{"compound": "NbZrZn2", "space_group": "Cmm2, #35", "method": "PBE", "a-axis length [Å]": 4.158, "lattice parameter b [Å]": 4.145, "unit-cell parameter c [Å]": 8.111, "ρ_calc [g cm⁻³]": 7.482, "mean nearest-neighbour distance [Å]": 2.775, "mean Nb–neighbor distance (12 nearest neighbors) [Å]": 2.977}
{"compound": "Sn3N4", "space_group": "P31c", "method": "PBEsol", "a-axis length [Å]": 9.105, "unit-cell parameter c [Å]": 6.591}
{"compound": "In2TeSe", "system": "2D form", "method": "PBEsol", "a-axis length [Å]": 4.138, "mean nearest-neighbour distance [Å]": 2.731, "distance between the outermost atomic planes [Å]": 5.443, "mean Se–neighbor distance (3 nearest neighbors) [Å]": 2.675}
{"compound": "Mg2Cd2Se3Te", "space_group": "P3m1, #156", "method": "PBE", "a-axis length [Å]": 4.405, "unit-cell parameter c [Å]": 14.31}
{"compound": "NbSnTe4", "space_group": "P2/m", "system": "In substituting for Sn, 1 in 4", "method": "PBE+D3(BJ)", "a-axis length [Å]": 6.232, "lattice parameter b [Å]": 3.745, "unit-cell parameter c [Å]": 7.425, "average bond length at the dopant site (6 nearest neighbors) [Å]": 2.988, "ΔV/V (per-atom volumes) [%]": -0.268}
{"compound": "thortveitite-type Mg2As2O7", "space_group": "C2/m", "system": "P substituting for O (site 2 of 3), 14.3% P", "method": "PBE", "a-axis length [Å]": 8.373, "lattice parameter b [Å]": 8.409, "unit-cell parameter c [Å]": 5.332, "average bond length at the dopant site (2 nearest neighbors) [Å]": 2.297, "ΔV/V (per-atom volumes) [%]": 21.03}
{"compound": "CoNi3Si8", "space_group": "Pmmm", "system": "Cu substituting for Ni (site 2 of 2), 1 in 6", "method": "LDA", "a-axis length [Å]": 3.803, "lattice parameter b [Å]": 5.343, "unit-cell parameter c [Å]": 7.563, "average bond length at the dopant site (8 nearest neighbors) [Å]": 2.364, "ΔV/V (per-atom volumes) [%]": 1.710}
{"compound": "cubic barium titanate", "method": "PBE", "a-axis length [Å]": 4.027, "ρ_calc [g cm⁻³]": 5.929, "mean nearest-neighbour distance [Å]": 2.180, "mean Ba–neighbor distance (12 nearest neighbors) [Å]": 2.848, "observed": "a = 4 Å (cubic perovskite), density = 6.017 g/cm³ (cubic, above 393 K)"}